{"formula": "CrB-type vanadium monoboride", "xc": "PET-OMAD-S (machine-learned potential)", "remark": "without LO-TO splitting", "highest-frequency Γ mode without LO–TO splitting [cm^-1]": 780}